DFT results

| Compound | Symmetry | Case | Method | Remark | Result |
|---|---|---|---|---|---|
| SiO2 on the (0001) and (000-1) surfaces of 4H-SiC | - | Si atom (bonded to 1 N at 1.67 Å and 3 C at 1.89 to 1.90 Å; bonded to the added N; 5.7 Å into the 4H-SiC from the interface at the Si face (0001) of 4H-SiC) at a C vacancy with 3 N in place of 3 Si beside it (charge -3; 3.8 Å into the 4H-SiC from the interface at the Si face (0001) of 4H-SiC) in a stack | r²SCAN ΔSCF on HSE06 geometries | atoms' shifts narrowly missed their lab check; one small model of the interface; includes a wider rearrangement of the stack; atoms move off their sites; the frozen core made Si's shifts 12% too large in test molecules | core-level Si 2p binding-energy shift (relative to the same atom without the defect) -0.97 eV |
| diamond cubic Si | Fd-3m | Sn on Si's site next to interstitial N, charge -1, atom: Si with 1 N at 1.74 Å, 2 Si at 2.33 Å and 1 Sn at 2.61 Å, 1.7 Å from the defect | r²SCAN ΔSCF | such values missed their lab check; one k-point can split like atoms by about 0.3 eV; the frozen core may make Si's shifts 10 to 20% too large | core-level Si 2p binding-energy shift (relative to the perfect crystal) 0.28 eV; initial-state part of the Si 2p shift (relative to the perfect crystal) 0.22 eV; final-state (screening) part of the Si 2p shift (relative to the perfect crystal) 0.06 eV |
| SiO2/Si(110) interface | - | Si atom (bonded to 4 Si at 2.34 to 2.39 Å; 0.9 Å into the Si from the interface) in a stack | PBEsol ΔSCF on HSE06 geometries | atoms' shifts narrowly missed their lab check; one small model of the interface; the frozen core made Si's shifts 12% too large in test molecules | core-level Si 2p binding-energy shift (relative to the mean line inside the Si) -0.20 eV; initial-state part of the Si 2p shift (relative to the mean line inside the Si) -0.37 eV; final-state (screening) part of the Si 2p shift (relative to the mean line inside the Si) 0.17 eV |